DFT results

## amorphous InGaZnO4, O atom (bonded to 3 In; to 2 In and 1 Zn without the defect; 2.23 Å from the defect) at an O vacancy holding one H (charge +1; as H on metal; the missing O was bonded to 3 In; nearest metals In at 2.0 Å, In at 2.1 Å, In at 2.3 Å, Zn at 3.1 Å and In at 3.1 Å)
r2SCAN results
remark: such values missed their lab check; a learned potential made the glass
quadrupole coupling C_Q of ¹⁷O: 5.41 MHz
field-gradient asymmetry η: 0.37